Simulation summary

Q: What does HSEsol give for the (010) monoclinic Ga₂La₃Rh₄ surface (C2/m) (8.4 Å film)?
A: The work function is 3.21 eV.

Task: estimate the HSE result for a neutral Pt-on-Ag antisite in Pt3Ag (C2/m) (36-atom cell).
Answer: density of states within about 0.4 eV of the Fermi level 0.754 states/eV per atom

Task: estimate the r²SCAN result for tetragonal BaBiFMg (P4/nmm).
Answer: volume 26.9 Å³/atom

Task: estimate the GGA-PBEsol result for P_Sb (3-fold site) in monoclinic BaSb₃ (C2/m) (1 in 24).
Answer: substitution energy 0.24 eV

Task: estimate the SevenNet-l3i5 (machine-learned potential) result for W_Nb[0] (site 3 of 3) in trigonal C₃Nb₃TaW₂ (P3m1) (36-atom cell, from the pure elements).
Answer: defect formation energy 0.62 eV

Task: estimate the optPBE-vdW result for tetragonal C₄HfNb₂V (I4/mmm) (remark: doubtful: it includes the strain energy of another functional's geometry).
Answer: energy of formation -0.67 eV/atom

Q: What does r²SCAN give for a (10-11) film of GaIn₂Sr₄ (about 14 Å thick (on the ordered crystal's own axes))?
A: The work function is 2.85 eV.

Q: What does rev-vdW-DF2 give for triclinic F₅GeSb (P1)?
A: The calculated band gap is 4.39 eV.